Calculations on hexagonal Na2TaVS4 [P-6] with HSE yield a computed band-gap energy of 0.72 eV. With HSE03, we obtain for orthorhombic AgGaTeS [I2_12_12_1] a computed band-gap energy of 1.36 eV. With r²SCAN+D3(BJ), we obtain for C3H20N4S10 [Fmm2] a volume of 13.5 Å³/atom. Calculations on rhombohedral ZnGa4As4S [R3m] with r²SCAN yield a CBM effective mass of 0.07 m_0. Calculations on trigonal Ba3ZnTaNbO9 [P3m1] with HSE yield a ΔH_f of -2.93 eV atom⁻¹. Calculations on tetragonal TiNi2Ga [P4/mmm] (biaxially strained by +1.6% in the (001) plane) with PET-OMat-S (machine-learned potential) yield a ΔE vs. the undeformed cell of 2.879 meV/atom and an average in-plane normal stress (+ tensile, − compressive) of 2.229 GPa. With r²SCAN, we obtain for Sr4Pd8Bi3Sb [Fmm2] a volume of 24.4 Å³/atom. With GGA-PBEsol, we obtain for tetragonal UAsSe [P4/nmm] a DOS near E_F (about ±0.2 eV) of 1.927 states/eV per atom, a spin polarisation near the Fermi level of 81.72 %, a shear modulus (VRH average) of 51.51 GPa, a Young's modulus E in the Hill approximation of 131.6 GPa, a c11 of 159.5 GPa and a c12 of 114.2 GPa. Calculations on LiLuNiPb [F-43m] (+1% biaxial strain in the (001) plane) with MACE-MPA-0+D3(BJ) (machine-learned potential) yield a volume of 16.8 Å³/atom. With PET-OMat-S (machine-learned potential), we obtain for FePt2Ni [P4/mmm] a volume of 13.7 Å³/atom. Calculations on tetragonal Sc4ZrAu [P4/mmm] with MS1 yield a DOS near E_F (about ±0.2 eV) of 1.312 states/eV per atom. With GGA-PBEsol, we obtain for MnNi5Ag6 [Immm] a volume of 13.7 Å³/atom. With HSE, we obtain for Ge2Si3C7 [Amm2] (at 1 GPa) a computed band-gap energy of 0.00 eV. Calculations on monoclinic Sc2Bi2Sb2Te9 [Cm] with PET-OMAD-S+D3(BJ) (machine-learned potential) yield a volume of 29.5 Å³/atom. With HSE, we obtain for chalcopyrite cadmium silicon arsenide [I-42d] (ε_[001] = +2%, uniaxial) a computed band-gap energy of 1.48 eV. In experiments on unstrained CdSiAs2 (chalcopyrite, I-42d), the band gap is 1.55 eV (298 K, direct). Calculations on monoclinic Ag2CdSiS3Te [Cm] with HLE17 yield a CBM effective mass of 0.23 m_0.